| crystal | symmetry | case | theory | remark | result |
|---|---|---|---|---|---|
| ZnGaON | Pca21 | Si on Ga's site | r2SCAN with HSE06 band edges | further charges may be stable | transition level above valence band (+1/0) 2.65 eV; transition level below conduction band (+1/0) 0.03 eV |
| TiAg3Zn12 | P4/mmm | neutral Zn vacancy, site 2h at 0.5 0.5 0.25, Zn-rich | r²SCAN | - | defect formation energy 0.1 eV |
| monoclinic ZrO2 | P21/c | Ca on Zr's site next to Ga on Zr's site | HSE | the host may rearrange around Ca_Zr–Ga_Zr(0); the host may rearrange around Ca_Zr(0) | binding energy (positive if they attract) (between neutral defects) 1.04 eV |
| La4SiO8 | Pnma | interstitial La | r2SCAN with HSE06 band edges | further charges may be stable | transition level above valence band (+4/+3) 0.28 eV; transition level below conduction band (+4/+3) 5.42 eV; transition level above valence band (+3/+2) 3.91 eV; transition level below conduction band (+3/+2) 1.79 eV |
| In2Te2Se | Cc | N on Te's site, site 4a at 0.15 0.28 0.9 | r2SCAN+rVV10 with HSE06 band edges | further charges may be stable | emission width at 300 K (electron capture at charge 0) 0.31 eV |
| KAgHfTe2Se | P21/m | Tb dopant on an Ag site | r2SCAN+rVV10 with HSE06 band edges | further charges may be stable; 4f levels left out | transition level above valence band (+2/+1) 0.29 eV; transition level below conduction band (+2/+1) 0.33 eV |
| c-boron nitride | - | O–C defect pair (O_N–C_N) | PBE0 | - | binding energy (positive if they attract) (C_N(0) + O_N(+1) → C_N–O_N(+1)) 0.14 eV; binding energy (positive if they attract) (C_N(-1) + O_N(+1) → C_N–O_N(0)) 0.85 eV |
| Y2Pt4GaSn3 | P-4m2 | Ga_Sn + Sn_Ga antisite pair, charge: 0 | r²SCAN | - | energy to exchange two nearby atoms -0.39 eV |
| Al2Si2O7 | C2/m | Al-on-Si antisite defect | DD-RSH-CAM | The perfect crystal gains by a distortion that a defect or a carrier set off in another calculation, so it is probably unstable at 0 K, and these numbers are for the undistorted form | transition level above valence band (0/-1) 3.18 eV; transition level below conduction band (0/-1) 6.34 eV |
| orthorhombic indium vanadate | - | vanadium-on-In antisite defect, under the most favorable growth conditions for the defect | r2SCAN with HSE06 band edges | - | formation energy with Fermi level in mid gap 0.15 eV |
| Ga2AlN3(100) surface | Imm2 | terminated by Ga2AlN3 over Ga2AlN3, from the bulk band edges | r²SCAN | - | electron affinity 3.2 eV |
| GaAl3N4(210) surface | P-43m | terminated by half a layer of Al over half a layer of N, Al (out of GaAl) and 2 N, from the bulk band edges | r²SCAN | - | ionization energy 5.0 eV |
| Ca4ZrN4(01-1) surface | P-1 | terminated by Ca over N and Ca, from the bulk band edges | HSE | - | ionization energy 2.8 eV |
| ZnAlAsS | R3m | Mn dopant on a Zn site | r2SCAN with HSE06 band edges | - | unpaired electrons (charge 0) 5 |
| ReO3-type scandium trifluoride | - | vacancy on the F sublattice | r2SCAN with HSE06 band edges | - | unpaired electrons (charge +1) 0.00; unpaired electrons (charge 0) 1; unpaired electrons (charge -1) 0.00 |
| gray As | R-3m | (0001) surface, ending in As over As | r2SCAN+rVV10 | - | outer atoms move out from slab middle (As) 0.02 Å |
| ZrPtZn5 | P4/mmm | (112) surface, ending in 2 Zn over ZrPtZn | r²SCAN | - | outer atoms move out from slab middle (Zn) 0.00 Å |
| chalcopyrite MgSnAs2 | I-42d | As-on-Sn antisite defect | HSE | - | transition level above valence band (+1/0) 1.04 eV; transition level below conduction band (+1/0) 0.26 eV |
| WMoSe4 | P-6m2 | N on Se's site, site 2h at 1/3 2/3 0.13, in the growth that favours it most | r2SCAN+rVV10 with HSE06 band edges | - | formation energy with Fermi level at valence band top (charge 0) 1.43 eV; formation energy with Fermi level at valence band top (charge -1) 1.86 eV |
| CuSbS3 | R-3 | Tb dopant on a Cu site, under the most favorable growth conditions for the defect | r2SCAN+rVV10 with HSE06 band edges | further charges may be stable | formation energy with Fermi level in mid gap 0.60 eV |
| Be2TeSe | I-42d | F dopant on a Te site, under the most favorable growth conditions for the defect | r2SCAN with HSE06 band edges | - | formation energy with Fermi level at valence band top (charge +1) 0.87 eV; formation energy with Fermi level at valence band top (charge -1) 5.25 eV; formation energy with Fermi level at valence band top (charge -2) 8.69 eV; formation energy with Fermi level at valence band top (charge -3) 11.62 eV |
| Cu2Al2Se3S | C2 | (20-1) surface, ending in Cu over S, from the bulk band edges | r²SCAN | - | ionization energy 5.3 eV |
| K2LiAlP2 | Ibam | Li-on-K antisite defect | r2SCAN with HSE06 band edges | - | transition level above valence band (0/-1) 2.50 eV; transition level below conduction band (0/-1) 0.14 eV |
| AgNb2PS10 | C2/c | - | r2SCAN+rVV10 | - | exfoliation energy 19.1 meV/Å²; exfoliation energy 34 meV/atom; layer ionisation energy 5.40 eV; layer electron affinity 3.84 eV; layer thickness between outermost nuclei 10.34 Å |